B3LYP-D4/C-PCM gives the second intermediate in the aqueous cleavage of the Si-N bond of Si(NHSiH3)F2-NHSiH3 (a cluster model of silicon nitride) by HF with HCl (3 further explicit waters, etchant at 1 mol/L, its parts already together, associative path; at this point: adduct) a r(Si–N_leaving) of 1.702 angstrom.